crystal, space group, case, method, remark, result
interstitially incorporated V in amorphous Si3N4, -, "net charge 0, mean of the cells", r²SCAN, a learned potential made the glass, Bader charge of V at the highest-energy point of the migration path 1.15 e; M_tot at the migration TS 2.5 μ_B; shortest interatomic distance to V at the migration transition state 1.98 Å; deformation energy of the glass at the diffusion transition state 4.61 eV
interstitially incorporated V in amorphous Ta50Si20N30, -, "largest-void insertion with ionic relaxation, mean of the per-site values", r²SCAN, a learned potential made the glass, QTAIM charge of V at the equilibrium position 0.92 e; Bader volume of V at its equilibrium site 10.0 Å³; V magnetic moment at the energy minimum 0.2 μ_B; first-neighbour distance of the V atom at its local energy minimum 1.99 Å
hydrogen-passivated Si(100)-2×1 surface with a single H on every dimer atom, -, "V atom (in Cl2OV; bonded to O and 2 Cl, and to Si of the surface) of the adsorbed product of the step Si-H* + VOCl3 → Si-VOCl2* + HCl, adsorbed at a surface density of 0.85 × 10¹⁴ per cm²", r2SCAN on r2SCAN+rVV10 geometries, the product may have lower forms, ground-state Bader charge of V 1.66 e
IrAl, Pm-3m, "V migration by the vacancy mechanism, on Ir's site, paired with a vacancy of Ir", r²SCAN, -, Bader atomic charge of vanadium in the transition-state configuration 0.52 e; magnetic moment of V at the transition state 2.22 μ_B; V_rel (saddle point) 4.2 Å³; minimum V-Al distance at the transition state 2.61 Å; minimum V-Ir distance at the transition state 2.94 Å
TiN, Fm-3m, "cleavage through a sheet of V on Ti sites in the (100) plane, 2.79 V per nm² or 1 per 4 primitive cells of the plane, neutral cell, cut between atomic planes 2.12 Å apart, with Ti and N outermost on both sides, with V on the relaxed surface after cleaving", r²SCAN, -, net Bader charge of vanadium 1.56 e; minimum V-N distance 1.997 Å; height h_V above the highest host surface atom -0.17 Å; V magnetic moment 1.52 μ_B